First-principles data

1. fluorinated α-Al2O3 (0001) surface with an F coverage of 15.3 nm⁻², reaction Al* + 3 F* + Hacac(g) → Al vacancy + AlF2(acac)(g) + HF(g) at a top Al atom (originally bonded to 3 O and 3 F), cell area 1.37 nm²: ωB97M-V//r2SCAN+rVV10 (remark: r2SCAN+rVV10 missed its lab check on which materials etch) overall energy of reaction per atom etched 3.46 eV
2. one Ir atom on free-standing monolayer 1T-SnS2 with two S vacancies, one in each face and as close as they can be: rev-vdW-DF2 on r2SCAN+rVV10 geometries (remark: the same calculation in r2SCAN+rVV10 missed its lab check) binding energy at the most stable site, relative to the free atom (positive = bound) 7.14 eV, transition-state energy relative to the isolated atom, for passage through the sheet -4.88 eV, ΔE_min (ref. adatom on pristine sheet) -1.01 eV, energy change from an adatom on the pristine sheet to the transition state for crossing the sheet 1.25 eV
3. the gas-phase ligand exchange WF6 + BH3 → WHF5 + BH2F: ωB97X-D3(BJ) r_W–H (new bond in product 1) 1.71 Å, Mayer bond order between the newly bonded W and H atoms in the first product 0.95, Hirshfeld charge of W in the first product 0.91 e, distance between the newly bonded B and F atoms in the second product 1.32 Å, Mayer bond order between the newly bonded B and F atoms in the second product 1.21, charge on the boron centre in the second product by Hirshfeld partitioning 0.26 e
4. the reaction SiCl* + H* → HCl* + Si* on Si-terminated CoSi2(111): r2SCAN+rVV10//rev-vdW-DF2 (remark: not checked against measurements) surface reaction energy ΔE, each adsorbate in its own cell 1.76 eV
5. Ru (P63/mmc), relaxed shear on the (0001) plane in the [1-100] direction at a fixed hydrostatic pressure of −2 GPa, stress and strain measured from equilibrium at that pressure: r2SCAN (remark: not checked against measurements) ideal shear strength (first maximum of the true stress) 17.4 GPa, engineering shear strain at peak shear stress 12.2 %
6. gas-phase dissociation GeF4(NMe3)⁺ (in loosely held pieces) → GeF3(NMe3)⁺ + F: ωB97M-V//ωB97X-D3(BJ) (remark: not checked against measurements) ΔE_diss(0 K) 3.03 eV
7. otherwise H-covered Si(001)-2×1, band of the twist of BH2 bonded to two Si (mixed with the wag of H bonded to B and Si; one mode per cell) at the reacting site after the step B2H6(g) → BH3* + BH3(g) (at the two atoms of one dimer (bare Si and bare Si)), 2.4 nm² cell: r2SCAN+rVV10 (remark: the product may have lower forms) relative contribution of the named vibration to the band 58 %
8. metal–insulator–metal stack of a-SiO2 between Ru(0001) electrodes, with 1.1 more O atoms per nm², interface #1: LAK (remark: one small model of the interface; the same calculation in HSE06 failed its lab check on electron barriers) hole Schottky barrier height at the metal/oxide interface 3.46 eV